{"compound": "ScYO₃", "space_group": "Pnma", "system": "substitutional lanthanum impurity at the scandium site (La(Sc)), 1 in 8", "method": "HSE06", "computed widest gap near the Fermi level [eV]": 5.887, "computed gap between filled and empty levels [eV]": 5.887, "experiment": "ScYO3 (amorphous): band gap = 6.0 eV (film)"}
{"compound": "Pd4AuSn", "space_group": "C2/m", "system": "(100) surface, 16.7 Å film", "method": "PBEsol", "density of states within about 0.2 eV of the Fermi level [states/eV per atom]": 0.484}
{"compound": "La2AgCu", "space_group": "Pmn21", "system": "(100) surface, 9.4 Å film", "method": "r2SCAN", "surface energy [J/m2]": 0.95}
{"compound": "Mo₃N₂ (101̄1)", "space_group": "R3̄c", "system": "8.3 Å film", "method": "BEEF-vdW", "remark": "doubtful: it includes the strain energy of another functional's geometry", "surface energy [J/m2]": 2.06}
{"compound": "AlV₂TaNb₂", "space_group": "C2/m", "method": "PET-MAD-S 1.6 (machine-learned potential)", "shear modulus (Hill average) [GPa]": 68.62, "Young's modulus (Hill average) [GPa]": 178.7, "highest zone-centre vibration of the computed cell [cm⁻¹]": 455.9, "energy of mixing from Nb2V3Al and Nb2Ta3Al in the R-3m structure [meV/atom]": -5.417, "Poisson's ratio (Hill average)": 0.302, "longitudinal speed of sound in a polycrystal [km/s]": 5.392}
{"compound": "CoZr₅Sb₃", "space_group": "P6₃/mcm", "system": "substitutional iridium impurity at the cobalt site (Ir(Co)), 1 in 4", "method": "PBEsol", "density of states within about 0.4 eV of the Fermi level [states/eV per atom]": 0.700}
{"compound": "Rh₄RuHf₅ (110)", "space_group": "P4/mmm", "system": "4.6 Å film", "method": "HSE06", "remark": "doubtful: it includes the strain energy of another functional's geometry", "surface energy [J/m2]": 1.66}
{"compound": "Co₇Ti₄Ge₆", "space_group": "Im3̄m", "system": "substitutional tungsten impurity at the titanium site (W(Ti)), 1 in 8", "method": "r2SCAN", "remark": "doubtful: the cells may be in different spin or electronic states, so their differences needn't come from the stated change", "density of states within about 0.4 eV of the Fermi level [states/eV per atom]": 0.570, "spin polarisation near the Fermi level [%]": 18.54, "net spin moment of the cell [μB]": 15.71, "largest spin moment on one atom [μB]": 1.264}
{"compound": "CsNa2F3", "space_group": "Immm", "system": "S substituting for F (6-fold site), 1 in 15", "method": "HSE06", "substitution energy [eV]": 5.29}
{"compound": "V3CrSe8", "space_group": "R-3m", "system": "sheet, 2 layers", "method": "r2SCAN+rVV10", "mean distance to the nearest neighbour [Å]": 2.490, "height between the outermost atoms [Å]": 9.322, "mean spacing of the layers [Å]": 6.260}
{"compound": "Zn₄HgS₃Se₂ (100)", "space_group": "Imm2", "system": "5.9 Å film", "method": "r2SCAN", "surface energy [J/m2]": 0.46}
{"compound": "InY₆Te₅", "space_group": "C2/m", "system": "neutral vacant tellurium site (Va(Te)) (site 1 of 3), 36-atom cell", "method": "r2SCAN+SOC", "density of states within about 0.4 eV of the Fermi level [states/eV per atom]": 0.431}
{"compound": "TaZrCrC₃ (010)", "space_group": "Imm2", "system": "4.5 Å film", "method": "PBEsol", "surface energy [J/m2]": 1.60}
{"compound": "Pd2Au2Zn", "space_group": "Fmmm", "method": "r2SCAN", "density of states within about 0.4 eV of the Fermi level [states/eV per atom]": 0.261, "shear modulus (Hill average) [GPa]": 40.35, "Young's modulus (Hill average) [GPa]": 111.7, "Poisson's ratio (Hill average)": 0.384, "longitudinal speed of sound in a polycrystal [km/s]": 3.857, "transverse speed of sound in a polycrystal [km/s]": 1.676}
{"compound": "Ga5NP3As", "space_group": "R3m", "system": "(11-20) surface, 5.6 Å film", "method": "PBEsol", "surface energy [J/m2]": 0.74}
{"compound": "Ga₃In₂As₂Sb₃", "space_group": "Cm", "system": "substitutional tellurium impurity at the arsenic site (Te(As)) (next to 4 Ga), 1 in 6", "method": "r2SCAN", "lattice constant a [Å]": 14.43, "lattice constant b [Å]": 4.386, "lattice constant c [Å]": 10.66, "mean distance from the doped site to its 4 nearest neighbours [Å]": 2.768, "change in volume per atom [%]": 2.819}